Computed values

crystal	space group	case	functional	distance from Re to its nearest atom (in the bulk, charge -1) [Å]	Löwdin charge of Re (in the bulk, charge -1) [e]
Si	Fd-3m, cubic	Re substituting for Si at the 90° Shockley partial, Burgers vector 1/6⟨112⟩, line along ⟨110⟩, glide plane (111), core structure: glide set, with the double-period reconstruction, one defect per 15.4 Å of line	r²SCAN	2.34	0.06